Calculated properties

rev-vdW-DF2 gives the band of the rock of CH2 bonded to C and Si (mixed with the symmetric Si-O stretch of O bonded to C and Si; 2 modes per cell) at the reacting site after the step Si-H* + Si(nPr)(OMe)3 → Si-Si(nPr)(OMe)2* + MeOH on hydrogen-terminated silicon (100)-(2×1) with one hydrogen atom at each end of every dimer (1.2 nm² per periodic cell) (remark: the product may have lower forms) a harmonic vibrational frequency (intensity-weighted average) of 677 1/cm.

r2SCAN predicts that heavily sulfur-doped InAs (F-43m, 1.1×10²¹ dopant atoms/cm³ on 6.25% of the arsenic sites) (host at its undoped r2SCAN+rVV10 lattice constants, with regularly spaced neutral dopants) (remark: not checked against measurements; rough, as the carriers share unlike valleys) has an average linear lattice strain if the cell were allowed to relax of 0.182 %, a doping-induced linear strain coefficient β (ε = βN) of 1.64 Å³ and a theoretical Eg(strained) − Eg(unstrained) for the dopant-induced lattice strain alone of -0.030 eV.